Calculated properties

Compound, Space group, Functional, Result, measured
Br9 Tl3 Zr2, "P63/m, No. 176", rev-vdW-DF2, density 5.65 g/cm³; energy above competing phases 25 meV/atom, -
Au4Br3Cl, Imm2, r²SCAN+D4, formation energy -0.16 eV/atom, -
Ba2 Br1 Na1 O2, "Imm2, No. 44", r²SCAN+rVV10, volume 24.6 Å³/atom, -
Ba2LaNbO6, Fm-3m, r2SCAN, shear modulus 46 GPa; Young's modulus 124 GPa, -
La2LuCl9, Cmcm, HSE06, calculated band gap 5.24 eV, -
hexagonal lanthanum oxide, "P-3m1, No. 164", HSE06, formation energy -3.51 eV/atom, formation enthalpy = -1794 kJ/mol (A-type)
Be3Cd2Si5P10, C2, PBE, formation energy -0.28 eV/atom, -
RhHg, Pm-3m, r2SCAN, magnetic moment 0.00 μB/atom, -
Cs1 Sb2 Zn1, "P4/nmm, No. 129", PBE, density 5.17 g/cm³; energy above competing phases 44 meV/atom; cohesive energy 2.06 eV/atom; states at Fermi level 0.35 per eV per atom, -
Zn4TlAs3, Amm2, HSE06, calculated band gap 0.39 eV, -
Hf1 O6 Ta1 V1, "P312, No. 149", PBE, volume 11.6 Å³/atom, -
Eu2 Nb2 O10 Zr1, "C2/c, No. 15", r2SCAN, volume 12.5 Å³/atom, -